{"compound": "tetragonal N5 Sc4 Ti1", "space_group": "I4/mmm, #139", "method": "PBEsol", "phonon contribution to the resistivity at T = 300 K along the best-conducting axis [micro-ohm cm]": 21.48, "ratio of the resistivity along the least conductive direction to that along the most conductive": 1.64, "phonon contribution to the electrical resistivity at 77 K (Ziman formula) [micro-ohm cm]": 1.67, "phonon-limited temperature coefficient of resistivity α (300 K) [% per K]": 0.462, "electron momentum relaxation time at 300 K (Drude model) [fs]": 14.0, "DFT-PBEsol intraband plasma frequency [eV]": 3.76}
{"compound": "hexagonal Ge1 Nb3 S6", "space_group": "P6₃/mcm, #193", "method": "r²SCAN", "phonon contribution to the resistivity at T = 300 K along the best-conducting axis [micro-ohm cm]": 61.34}
{"compound": "La3NiGa", "space_group": "C2/m", "method": "r²SCAN", "phonon contribution to the resistivity at T = 300 K along the best-conducting axis [micro-ohm cm]": 210.22}
{"compound": "Nb3Ge2", "space_group": "P4/mbm", "method": "PBEsol", "phonon contribution to the resistivity at T = 300 K along the best-conducting axis [micro-ohm cm]": 46.22, "ratio of the resistivity along the least conductive direction to that along the most conductive": 2.18, "phonon contribution to the electrical resistivity at 77 K (Ziman formula) [micro-ohm cm]": 8.88, "phonon-limited temperature coefficient of resistivity α (300 K) [% per K]": 0.362, "electron momentum relaxation time at 300 K (Drude model) [fs]": 5.9, "DFT-PBEsol intraband plasma frequency [eV]": 3.82}
{"compound": "C40 NbSi2", "space_group": "P6222", "method": "r²SCAN", "phonon contribution to the resistivity at T = 300 K along the best-conducting axis [micro-ohm cm]": 21.36}
{"compound": "tetragonal Cd6 Nd1", "space_group": "P4/mmm, #123", "method": "PBEsol", "phonon contribution to the resistivity at T = 300 K along the best-conducting axis [micro-ohm cm]": 45.20, "ratio of the resistivity along the least conductive direction to that along the most conductive": 1.12, "phonon contribution to the electrical resistivity at 77 K (Ziman formula) [micro-ohm cm]": 11.47, "phonon-limited temperature coefficient of resistivity α (300 K) [% per K]": 0.338, "electron momentum relaxation time at 300 K (Drude model) [fs]": 4.4, "DFT-PBEsol intraband plasma frequency [eV]": 4.77}
{"compound": "tetragonal Hf3 Si2", "space_group": "P4/mbm, #127", "method": "PBEsol", "phonon contribution to the resistivity at T = 300 K along the best-conducting axis [micro-ohm cm]": 25.60, "ratio of the resistivity along the least conductive direction to that along the most conductive": 1.37, "phonon contribution to the electrical resistivity at 77 K (Ziman formula) [micro-ohm cm]": 4.81, "phonon-limited temperature coefficient of resistivity α (300 K) [% per K]": 0.373, "electron momentum relaxation time at 300 K (Drude model) [fs]": 11.0, "DFT-PBEsol intraband plasma frequency [eV]": 3.77}
{"compound": "rhombohedral C2 Ta1 Zr1", "space_group": "R3̄m, #166", "method": "r²SCAN", "phonon contribution to the resistivity at T = 300 K along the best-conducting axis [micro-ohm cm]": 15.88}